Calculated properties

* H3 N1 Rb2 Sn2 in P21/c: r2SCAN+rVV10 cell volume per atom 24.1 A^3/atom
* cerium titanium germanide CeTiGe in P4/nmm: r²SCAN m(Ce) 1.10 μ_B, m(Ti) 0.76 μ_B, m(Ge) -0.06 μ_B
* Sc2RhCuIn4 in Amm2: r²SCAN cell volume per atom 19.9 A^3/atom
* strontium lutetium oxide (SrLu2O4) in Pnma: r²SCAN electron mass parallel to the b-axis 0.46 m_0, me* along c 0.79 m_0, electron effective mass along a 1.2 m_0
* Sc-Au-In compound ScAu2In2 in Pmmn: r²SCAN worst-axis resistivity scaling figure of merit ρ0 × λ 81.8 ×10⁻¹⁶ Ω m²
* lithium mercury plutonium chloride Li2HgPuCl8 in P2/m: r2SCAN+rVV10 heat of formation -1.78 eV atom⁻¹
* radium calcium arsenide RaCa2As2 in P-3m1: r2SCAN+rVV10 E(VB) − E(VB−1) 0.00 eV
* Dy4Co3Ga16 in P4/mmm: r²SCAN number of electrons in occupied 4p states per Ga atom 2.0, normalized first moment of the occupied Ga 4p projected density of states about EF -3.55 eV
* ordered Sr0.75Ca0.25Al2 in P3m1: r²SCAN principal component of the electric field gradient at the calcium site 0.10 ×10²¹ V/m², EFG asymmetry parameter η at the Ca site 0.00, Ca NQCC (absolute value) 0.100 MHz, highest NQR transition frequency for Ca 0.021 MHz
* Br8 N1 Os2 in P-1: HSE calculated lowest direct bandgap 0.79 eV
* CuAgSn in F-43m: r²SCAN Bader volume averaged over Cu sites 14.2 Å³, Bader volume averaged over Ag sites 20.2 Å³, Bader volume averaged over Sn sites 23.0 Å³
* LiScSi2O6 pyroxene in C2/c: r²SCAN shear modulus 66.1 GPa, elastic modulus 166 GPa, lateral contraction ratio ν 0.25, mass density 3.07 g/cm^3, bulk modulus 108 GPa, universal anisotropy 0.80; vs measured: bulk modulus = 111 GPa (clinopyroxene HT-C2/c)
* CrRh in Pmma: r²SCAN 3d-projected local density of states at the Fermi level per eV per chromium atom 0.82, 4d-projected local density of states at the Fermi level per eV per rhodium atom 0.67
* Hf-Co-Zn compound HfCo6Zn5 in Cmmm: r²SCAN dNN(Co–Zn) 2.44 Å, dNN(Hf–Co) 2.57 Å
* lanthanum magnesium tantalum oxide La3Mg2TaO9 in P21/c: HSE calculated lowest direct bandgap 5.35 eV, calculated band gap with SOC 5.28 eV, calculated spin-orbit-corrected direct band-gap energy 5.32 eV; vs measured: LaMg0.6667Ta0.3333O3 (alloy, perovskite): optical gap = 4.6 eV (powder, diffuse reflectance)
* SmPdTl in P-62m: r²SCAN shear modulus 30.9 GPa, elastic modulus 83.2 GPa, lateral contraction ratio ν 0.34, mass density 11.2 g/cm^3, bulk modulus 89.0 GPa, universal anisotropy 0.17
* Pu-Ni-Sn compound Pu2Ni2Sn in P4/mbm: r²SCAN number of electrons in occupied 6d states per Pu atom 2.7, normalized first moment of the occupied Pu 6d projected density of states about EF -2.69 eV, number of electrons in occupied 5f states per Pu atom 5.3, normalized first moment of the occupied Pu 5f projected density of states about EF -1.27 eV, number of electrons in occupied 3d states per Ni atom 8.8, normalized first moment of the occupied Ni 3d projected density of states about EF -2.06 eV
* As1 I1 Se2 Sr4 in P2/m: r2SCAN+rVV10 effective mass of electrons 0.40 m_0
* neptunium vanadium oxide NpV2O6 in C2/m: r2SCAN+U net spin moment 0.56 μ_B/atom
* As2 O7 Rb2 Sr1 in C2/c: r2SCAN shifted to the HSE06 gap refractive index (589 nm, 3° from c) 1.64, n (λ = 589 nm, E nearly ⊥ bc) 1.66, nb(589 nm) 1.67
* ordered LaTe0.25S0.75 in P63/mmc: r2SCAN+rVV10 density of states at the Fermi level with spin-orbit coupling 0.35 per eV per atom
* Ti-Pd-Al compound Ti6PdAl in C2/m: r²SCAN dNN(Ti–Pd) 2.68 Å, nearest-neighbour Ti–Ti distance 2.68 Å, dNN(Pd–Al) 2.73 Å
* Sr2CuZrSe5 in Cmc21: r2SCAN+rVV10 worst-axis resistivity scaling figure of merit ρ0 × λ 247 ×10⁻¹⁶ Ω m²
* Br1 H2 Y1 in P-3m1: r2SCAN+rVV10 dNN(Y–H) 2.17 Å, dNN(Y–Br) 2.90 Å